vdW-DF-cx gives Tl3BH4Cl2 (space group Amm2, no. 38) a crystallographic density Dx of 6.04 g/cm³.
r2SCAN gives Pb2K2S3 (space group C2/c, no. 15) a maximum phonon frequency ω_max at the Gamma point (no NAC) of 275 1/cm, a frequency ω of the phonon with the highest infrared intensity of 173 1/cm, an IR intensity ratio I_max/ΣI of 32 %, an IIR of the most intense line of 550 km/mol per formula unit and a volume-normalised total infrared band strength of 7.28 km/mol per Å³.